Calculated properties

monoclinic hafnia, interstitial Rh atom, net magnetization 0 μB (q = +3), 1 μB (q = +2) by DFT-HSE06 (remark: a lower electronic state was found; such barriers missed their lab check, and real ones can be far lower) => Marcus activation energy for electron capture by the defect in charge state +3 0.76 eV
diamond cubic silicon [Fd-3m, cubic], pair made of a substitutional Zn impurity and an interstitial Ni atom, net magnetization 2 μB (q = 0), 1 μB (q = -1) by HISS (remark: the spin is unsure; such barriers missed their lab check, and real ones can be far lower) => Marcus activation energy for electron capture by the defect in charge state 0 0.68 eV, nonradiative hole capture barrier in the Marcus approximation, charge state -1 before capture 0.61 eV
4H-silicon carbide, Nb-for-Si substitution, quasi-cubic Si site, spin moment 0 μB in charge state +1 and 1 μB in charge state 0 by DFT-HSE06 (remark: such barriers missed their lab check, and real ones can be far lower) => Marcus activation energy for electron capture by the defect in charge state +1 0.33 eV, hole capture barrier Eb (classical, CCD, initial charge state q = 0) 2.08 eV, nonradiative hole capture barrier in the Marcus approximation, charge state 0 before capture 2.11 eV
InGaZnO4 [P2/m], vacancy of Ga next to a vacancy of O, with its cations ordered, on the O site with 2 Ga + 2 Zn neighbours at a mean 1.99 Å, net spin 2 μB at charge +1 and 1 μB at charge 0 by HISS (remark: one charge is never the lowest (negative U); such barriers missed their lab check, and real ones can be far lower) => Marcus activation energy for electron capture by the defect in charge state +1 0.32 eV, nonradiative hole capture barrier in the Marcus approximation, charge state 0 before capture 0.00 eV
alpha-quartz silica [P3_221, trigonal], pair made of an As-for-Si substitution and a vacancy on the O sublattice, total magnetic moment 0 μB for q = +1 and 1 μB for q = 0, metastable configuration at q = 0 by DFT-HSE06 (remark: other motions may carry the capture; one vibration describes it poorly; from an extrapolated curve; such barriers missed their lab check, and real ones can be far lower) => nonradiative hole capture barrier in the Marcus approximation, charge state 0 before capture 0.30 eV